First-principles data

Within optB88-vdW, orthorhombic AlInSc3N5 (Imm2, orthorhombic) (remark: doubtful: it includes the strain energy of another functional's geometry) is found to have an energy of mixing from Al2Sc3N5 and In2Sc3N5 in the Immm structure of 41.45 meV/atom.
Within r2SCAN+D3(BJ), the PbCl2-type thorium disulphide(001) surface (Pnma, orthorhombic) (t_film = 12.8 Å) is found to have an ionization energy of 5.4 eV.
the B2 TaW(110) surface (t_film = 11.5 Å) was studied in PET-OMat-S (machine-learned potential), where its surface energy equals 2.8 J/m².
Within SevenNet-l3i5 (machine-learned potential), a neutral vacant O site (Vac_O) (site 4 of 5) in monoclinic In2GeSiO7 (Cm, monoclinic) (33-atom supercell, referenced to the pure elements) is found to have a formation energy of 3.6 eV.